coherently strained Si0.5Ge0.5 on (001) silicon, Ge atom (bonded to 1 Si at 2.41 Å and 2 Ge at 2.46 to 2.52 Å; 2.1 Å from the defect's centre; 6.2 Å into the Si0.5Ge0.5 from the interface) at a Si vacancy (charge -1; spin moment 1 μB; 4.9 Å into the Si0.5Ge0.5 from the interface) in a stack | HSE06 ΔSCF (remark: atoms' shifts narrowly missed their lab check; one small model of the interface; the mean of any spin-split line) | Ge 2p BE shift vs. the same atom without the defect: -0.73 eV